With r²SCAN+rVV10, we obtain for the reaction [C2H6N]* + WF6 → F* + [C2H6N]WF5 at a full inhibitor layer of bis(dimethylamino)dimethylsilane (bound by SiMe2(NMe2)2 → SiC4H12N* + C2H6N*; 1.3 per nm²) on clean (110) surface of tungsten (1.48 nm² cell) (remark: not checked against measurements; a lower path may exist; an unconfirmed saddle; other bonds change too) an energy of the transition state with respect to the separated reactants of -0.95 eV and an activation energy from the adsorbed state of 0.29 eV. Calculations on the reaction O-[C3H9Si]* + TiI4 → O-TiI3* + [C3H9Si]I at a full inhibitor layer of (dimethylamino)trimethylsilane (bound by SiMe3(NMe2) + H* → SiC3H9* + C2H7N; 2.8 per nm²) on a-SiO2 with a surface OH coverage of 4.1 per nm² (1.45 nm² cell) with r²SCAN+rVV10 (remark: one patch of a glass that a learned potential made; the slab has a lower form) yield a partial charge of the reacting O atom at the transition state from Bader analysis of -1.53 e, a partial charge of the reacting Si atom at the transition state from Bader analysis of 2.75 e, a partial charge of the reacting Ti atom at the transition state from Bader analysis of 1.79 e and a partial charge of the reacting I atom at the transition state from Bader analysis of -0.46 e. With r²SCAN+rVV10, we obtain for bis(ethylcyclopentadienyl)ruthenium adsorbed on F-terminated amorphous HfO2 (6.7 F nm⁻²) (1.19 nm² cell) (remark: not checked against measurements; crowded by its periodic images; one patch of a glass that a learned potential made; the slab has a lower form) a molecular E_ads, negative for exothermic adsorption of -1.44 eV. With transition-state theory on r²SCAN+rVV10, we obtain for tricarbonyl(trimethylenemethane)ruthenium adsorbed on a full inhibitor layer of iodoethane (bound by EtI → C2H5* + I*; 1.7 per nm²) on bare TiN(100) (1.78 nm² cell) (remark: not checked against measurements; its electronic state is in doubt; with estimated vibrations) an Arrhenius activation energy of molecular desorption at 250 °C of 1.42 eV, a lg(A/s⁻¹) for desorption of the undissociated molecule, T = 250 °C of 19.3, a log10 of the first-order rate constant for molecular desorption in s⁻¹ at 150 °C of 2.5, a log10 of the first-order rate constant for molecular desorption in s⁻¹ at 250 °C of 5.7 and a log10 of the first-order rate constant for molecular desorption in s⁻¹ at 350 °C of 7.9. With rev-vdW-DF2//r²SCAN+rVV10, we obtain for the reaction [C6H17N2Si]* + HfCp2Me2 → Me* + [C6H17N2Si]Hf(C5H5)2Me* (HfCp2Me2 = bis(cyclopentadienyl)dimethylhafnium) at a full inhibitor layer of bis(dimethylamino)dimethylsilane (bound by SiMe2(NMe2)2 → SiC6H17N2* + ½ H2; 1.9 per nm²), less one molecule per cell, on bare Ru(0001) (1.57 nm² cell) (remark: not checked against measurements; from a constrained structure, not a true saddle) an energy of the transition state with respect to the separated reactants of 0.63 eV and an activation energy from the adsorbed state of 1.87 eV. With transition-state theory on rev-vdW-DF2//r²SCAN+rVV10, we obtain for the reaction RuO4 → RuO3* + O* on clean (100) surface of copper (1.01 nm² cell, gas at 10 Pa) (remark: this method missed its lab check on sticking probabilities; a higher saddle may lie on the way; the path was followed in a higher electronic state) an Arrhenius activation energy of the reaction from the adsorbed state at 250 °C of 0.26 eV, a log k (base 10, k in s⁻¹) for the surface reaction from the adsorbed state at 250 °C of 9.5, a log10 of the reverse rate constant in s⁻¹ at 250 °C of 4.5 and a log10 of the probability of reaction per gas-surface collision at 250 °C of 0.0.